Calculated properties

HfO2 (Pbcn, SG 60) with manganese at 6.25% of cation sites, charge neutrality being kept by oxygen vacancies at 3.12% of oxygen sites, stress-free, one quasi-random Hf30Mn2O62 cell / r2SCAN (remark: not checked against measurements) / energy relative to the polar orthorhombic Pca2_1 phase: 54.6 meV per formula unit
bare amorphous InGaZnO4, etch step HF(g) → F (on 1 Zn) + H (on 1 O) (HF splitting its H-F bond, starting over Zn and O), 1.16 nm² cell / RPBE//r2SCAN+rVV10 (remark: not checked against measurements; one patch of a glass that a learned potential made) / pre-reaction adsorption energy, negative for a bound state: -0.21 eV / reaction energy from the separated reactants to the product: -1.19 eV / E(lowest product found) − E(separated reactants) for the same dissociation (product bonding may differ from the equation): -1.29 eV
electron-impact dissociative attachment of PtOBr gas forming PtBr and O⁻ / ωB97M-V//ωB97X-D3(BJ) (remark: not checked against measurements; unsure, as CCSD(T) disagrees; a ground state's spin is unsure; spin-contaminated) / thermochemical threshold at 0 K: 2.05 eV
reaction IrO(EtCp)* → IrO* + (EtCp)* on Ir(211) / harmonic transition-state theory on optB88-vdW//rev-vdW-DF2 (remark: the same calculation in rev-vdW-DF2 missed its lab check on barriers; no saddle, as the path falls straight to the products) / log10(kf/s⁻¹) at 200 °C: 11.7 / log10(kf/s⁻¹) at 300 °C: 11.8 / log10(kf/s⁻¹) at 400 °C: 11.9 / log10 of the reverse reaction rate per site in s⁻¹ at unit coverages and 300 °C: 2.9